Computed values

clean W(110), reaction Hf(OtBu)4 → C16H35HfO4* + H* (by C-H scission; Hf(OtBu)4 = tetrakis(tert-butoxo)hafnium) at a full inhibitor layer of trimethoxy(propyl)silane (bound by Si(nPr)(OMe)3 → SiC5H13O2* + CH2O* + ½ H2; 2.0 per nm²), less one molecule per cell,, 1.48 nm² cell, gas at 10 Pa | transition-state theory on rev-vdW-DF2//r²SCAN+rVV10 (remark: not checked against measurements; the reference layer relaxed to a lower form; with estimated vibrations) | Arrhenius activation energy referenced to the adsorbed state at 250 °C 0.44 eV | log k (base 10, k in s⁻¹) for the surface reaction from the adsorbed state at 250 °C 5.5 | log10 k$_{r}$ (reverse reaction, k$_{r}$ in s⁻¹) at 250 °C 2.3 | log10 γ (γ = reaction probability per collision) at 250 °C -6.0
reaction Rh(MeCp)(chd)* + H* → Rh(chd)* + MeCpH* on Rh(111), MeCpH: 1-methylcyclopentadiene, chd: 1,3-cyclohexadiene | rev-vdW-DF2 (remark: this method missed its lab check; the saddle is only one stage's, and another may be higher; DFT didn't follow the whole path; the saddle is mainly another motion than the bond's breaking) | activation energy E$_{a}$ (reference: reactants adsorbed separately) 0.90 eV